First-principles data

KLiSe (P-6m2) by r²SCAN → formation energy -1.3 eV per atom
NaAlAsH (P63mc) by r²SCAN → formation energy -0.6 eV per atom
Ba3Rh6Zn2Cd (C2/m) by PBEsol (remark: doubtful: it relaxed to a cell whose proportions differ from the given one's by over 8%) → formation energy -0.2 eV per atom
CaYZn2Ga4 (Amm2) by r²SCAN+SOC → formation energy -0.5 eV per atom
ZnSiPBi (I212121) by HSE06 → formation energy 0.0 eV per atom
trigonal dilithium hexafluorozirconate by SCAN → formation energy -3.7 eV per atom
silver tantalate (AgTaO3) (R-3c) by r²SCAN+rVV10 (remark: doubtful: it includes the strain energy of another functional's geometry) → formation energy -2.3 eV per atom
TaWMoC3 (R3) by LDA → formation energy -0.2 eV per atom
NaLi2BiCl6 (R3) by WC → formation energy -1.6 eV per atom
SrAgO2 (P4/mmm) by LDA (remark: doubtful: it includes the strain energy of another functional's geometry) → formation energy -1.8 eV per atom
AlGa3P3As (Pm) by r²SCAN → formation energy -0.5 eV per atom
Pb3CGe2 (I-4m2) by PBEsol → formation energy 0.8 eV per atom
Nb3Mo3Pt2 (R32) by r²SCAN → formation energy -0.3 eV per atom
In5NP3As (Imm2) by PBEsol → formation energy -0.1 eV per atom
TiAuCuZn (F-43m) by PBEsol → formation energy -0.3 eV per atom
platinum disulphide (PtS2) (P6_3mc) by r²SCAN+rVV10 (remark: doubtful: it includes the strain energy of another functional's geometry) → formation energy -0.5 eV per atom [measured: PtS2 (P-3m1): formation enthalpy = -108.8 kJ/mol]
Ba2SrAl2AsP3 (Cm) by PBEsol → formation energy -1.0 eV per atom
CuAgHgI4 (I-4) by PBEsol → formation energy -0.4 eV per atom
HfPdGe (P-6m2) by SCAN+rVV10 → formation energy -0.9 eV per atom
Cu2HgGeS2Te2 (C2) by r²SCAN → formation energy -0.2 eV per atom
Mg3Cd2ZnO6 (Amm2) by HSE06 (remark: doubtful: it includes the strain energy of another functional's geometry) → formation energy -1.9 eV per atom
KNaLiVSe4 (I-4) by r²SCAN+D3(BJ) → formation energy -1.1 eV per atom
B3AlPSb3 (R3m) by r²SCAN → formation energy 0.3 eV per atom
La3AlC (Pm-3m) by PBEsol → formation energy -0.2 eV per atom
Ti2Pt2GeSi (P-4m2) by PBEsol → formation energy -0.9 eV per atom
ordered Sr1.75Ca0.25As (R3m) by PBEsol → formation energy -0.9 eV per atom
K2NaIrH6 (Fm-3m) by r²SCAN+D3(BJ) → formation energy -0.5 eV per atom
MgAl2SnO6 (P-3m1) by LDA (remark: doubtful: it includes the strain energy of another functional's geometry) → formation energy -2.7 eV per atom
ZnGa2S2Te2 (P1) by PET-MAD-S 1.6+D3(BJ) (machine-learned potential) → formation energy -0.7 eV per atom
Pb7Se4Te3 (R3m) by PBEsol → formation energy -0.5 eV per atom
HgSnBiP (I2_12_12_1) by r²SCAN → formation energy 0.1 eV per atom
TiAg2Sb (P4/mmm) by PET-OMAD-S (machine-learned potential) → formation energy -0.1 eV per atom